Compound & Symmetry & Case & Theory & Result \\
\hline
KRh2B2 & I4/mmm & - & GGA-PBEsol & square-wire resistivity ρ (w = 8 nm, T = 300 K) 22.5 μΩ·cm \\
rhombohedral barium carbodiimide & - & - & HSE06 hybrid DFT & calculated bandgap 3.3 eV \\
ordered CsTe0.5S1.5 & No. 14 & - & r2SCAN+rVV10 & net magnetization 0.0 μ_B/atom \\
Na2TiTeO6 & R3 & - & HSE06 hybrid DFT & mean atomic volume 12 A^3/atom \\
CsGaSbBr7 & Cm & - & r2SCAN+rVV10 & net magnetization 0.0 μ_B/atom \\
Sr2CuZn2P3 & P63/mmc & - & r2SCAN meta-GGA & net magnetization 0.0 μ_B/atom \\
PdTa2S6 & C2/m & - & r2SCAN+rVV10 & formation enthalpy -1.0 eV per atom \\
TaSe2Br2 & C2/m & start: r²SCAN & GW (G0W0 from r2SCAN) & calculated bandgap 1.7 eV \\
AlCMg2 & No. 164 & - & r2SCAN+rVV10 & mean atomic volume 16 A^3/atom \\
Sr6CaH12Br2 & P-6 & - & r2SCAN meta-GGA & net magnetization 0.0 μ_B/atom \\
spinel zinc rhodate & - & temperature: 300 & Boltzmann equation in PET-MAD, on a structure that the potential relaxed and DFT didn't & wave-like tunneling fraction of κ_L at 300 K from the Boltzmann transport equation with a machine learning potential 1 %; four-phonon scattering fraction for heat-carrying phonons at 300 K (BTE, MLIP) 7 %; Λ_50 at 300 K (phonon BTE, MLIP) 146.9 nm \\
B3O6Sb & No. 5 & - & HSE06 hybrid DFT & calculated bandgap 5.2 eV \\